At the r2SCAN+rVV10 level, hexafluorobutadiene adsorbed on fluorinated bixbyite Y2O3(111), with 3.1 bridging F per nm² (not dissociated, surface concentration 0.52E14 cm-2) (remark: at best metastable, as a reacted form is lower in r2SCAN+rVV10) shows a shortest bond length between an F atom of the adsorbate and an Y atom of the surface of 2.38 Å, a shortest bond length between an C atom of the adsorbate and an Y atom of the surface of 2.55 Å, a shortest bond length between an C atom of the adsorbate and an O atom of the surface of 1.31 Å, a largest-magnitude change in C-C bond length on adsorption (signed) of 0.185 Å and a largest change in d(C–F) from the free to the adsorbed molecule of 0.175 Å.